First-principles data

crystal & symmetry & case & functional & remark & result & experimental value \\
\hline
NbIr & Pmma & (100) surface, sites: 1 & RPA, on RPBE's structures & - & RPA adsorption energy of H -0.72 eV & - \\
(100)-oriented PdAsSe surface & P2$_1$3 & - & r2SCAN meta-GGA & - & electron work function 5.04 eV & - \\
NaNi2O4 & Pc & - & r2SCAN meta-GGA & - & bulk modulus K 93 GPa & - \\
BiZr$_4$Te$_3$ & P$\bar{6}$m2 & - & r2SCAN meta-GGA & - & density ρ 8.05 g cm⁻³; ΔE vs. competing phases 93 meV per atom; cohesive energy per atom 4.79 eV per atom; D(E$_F$) 0.46 per eV per atom & - \\
In$_2$GeTe & I$\bar{4}$2d & - & the study of doping limits (r2SCAN+rVV10, against HSE06's band edges) & - & n-type Fermi-level limit below E$_C$ -0.40 eV; p-type doping limit above the VBM 0.15 eV; lower of the n-type and p-type doping limits -0.40 eV & - \\
Sc$_2$TeS$_2$ & Immm & - & r2SCAN meta-GGA & - & computed VBM–CBM gap 1.13 eV & - \\
Mg4NiRh3 & R-3m & (10-11) surface, no spin & r2SCAN meta-GGA & - & electron work function 3.86 eV & - \\
Cu2In2SeS3 & C2 & P on S's site & a hydrogen-like model (on r2SCAN's band mass) & a hydrogen-like estimate & defect acceptor level above the valence band edge 0.05 eV; energy separation between the deepest defect level and the nearest band edge 0.05 eV & - \\
CaLaPd4Si4 & P4/mmm & (103) surface & r2SCAN meta-GGA & - & specific surface energy 1.14 J m⁻² & - \\
NaMnCl$_4$ & C2/c & - & HSE06 hybrid DFT & - & computed E$_g$ (direct) 2.71 eV & - \\
Sn$_2$Nb$_2$O$_7$ & P$\bar{1}$ & non-spin-polarized & r2SCANh & - & computed VBM–CBM gap 2.68 eV & Sn2Nb2O7 (pyrochlore, Fd-3m): band gap 2.4 eV \\
ZnIn2As2Se & Imm2 & - & r2SCAN meta-GGA & - & bulk modulus K 58 GPa & - \\
Zr$_2$NbC$_3$ & Pnma & - & r2SCAN, for its lowest face & - & surface formation energy per unit area 1.56 J m⁻²; WF 3.49 eV & - \\
Hf$_4$BN$_2$ & R$\bar{3}$m & - & r2SCAN meta-GGA & - & density ρ 12.78 g cm⁻³; ΔE vs. competing phases 70 meV per atom; cohesive energy per atom 7.21 eV per atom; D(E$_F$) 0.36 per eV per atom & - \\
pseudobrookite ferric titanate & - & - & r2SCAN+U & - & maximum local magnetic moment 3.90 Bohr magnetons; magnetisation μ$_{0M}$ 0.00 T; min(E$_{non}$-FM) − E$_{FM}$ -116 meV per magnetic atom & - \\
(110)-oriented Heusler Ni$_2$ZrGa surface & - & - & RPBE & - & adsorption energy of atomic hydrogen at the GGA-RPBE level -0.64 eV; OH adsorption energy using the revised PBE functional of Hammer, Hansen and Nørskov -1.28 eV; RPBE-calculated ΔE$_{ads}$(H) − ΔE$_{ads}$(OH) 0.64 eV & - \\
(121)-oriented Ti$_5$VIr$_6$ surface & Immm & - & r2SCAN meta-GGA & - & electron work function 4.10 eV & - \\
ordered Mg$_{0.5}$Zn$_{0.5}$O & I4$_1$/amd & - & the study of doping limits (r2SCAN, against HSE06's band edges) & - & p-type doping limit above the VBM 0.01 eV; n-type Fermi-level limit below E$_C$ 0.50 eV; lower of the n-type and p-type doping limits 0.01 eV & - \\
PuNbO$_4$ & C2/c & - & r2SCAN meta-GGA & - & density ρ 8.45 g cm⁻³; ΔE vs. competing phases -81 meV per atom; cohesive energy per atom 6.77 eV per atom & density 8.29 g/cm³ (monoclinic) \\
alumotantite (aluminum tantalate) & - & V$_\text{Al}$ defect & r2SCAN, against HSE06's band edges & - & donor ionization energy ΔE$_D$ from the conduction band edge 4.34 eV; defect acceptor level above the valence band edge 1.26 eV; energy separation between the deepest defect level and the nearest band edge 1.26 eV & - \\
Pt2CuIn & P4/mmm & - & r2SCAN meta-GGA & - & rms electron velocity at the Fermi level 7.92 10⁵ m/s; a-axis plasma frequency 4.61 eV; plasma frequency along the b axis 4.61 eV; plasma frequency along the c axis 6.22 eV & - \\
Sb$_2$TeS$_2$ & R3m & - & rev-vdW-DF2 & - & formation energy -0.23 eV per atom & - \\
(011)-oriented ZrVW surface & Imma & - & RPBE & - & adsorption energy of atomic hydrogen at the GGA-RPBE level -0.73 eV & - \\
Zr$_2$MoPd & P4/mmm & - & r2SCAN meta-GGA & - & bulk modulus K 151 GPa & - \\